First-principles data

Compound & Space group & Case & Theory & Remark & Theoretical VBM–CBM gap [eV] \\
\hline
triclinic K$_4$PdP$_2$S$_8$ & P$\bar{1}$, triclinic & - & B3LYP & - & 3.17 \\
trigonal Cd$_3$HgMn$_2$Te$_6$ & P3m1, trigonal & - & HSE06 & not the ground state & 1.09 \\
Ta2CdCl6 & C2/m & - & r²SCAN+D3(BJ) & - & 0.00 \\
orthorhombic CN$_2$OS$_2$ & P2$_1$2$_1$2$_1$, orthorhombic & P = 1 GPa & GW (G₀W₀@PBEsol) & - & 4.27 \\
monoclinic InGa$_3$P$_3$As & Cm, monoclinic & - & HISS+SOC & - & 2.14 \\
orthorhombic In$_2$Ga$_2$N$_3$As & Pmm2, orthorhombic & - & HSE03 & - & 0.00 \\
tetragonal Cd$_2$SnSiP$_4$ & I$\bar{4}$, tetragonal & +1.2% isotropic strain within the (110) plane & HISS+SOC & - & 2.24 \\
tetragonal Ca$_2$H$_2$BrI & P4mm, tetragonal & cell parameters taken from Sr$_2$H$_2$BrI & HSE06 & - & 4.22 \\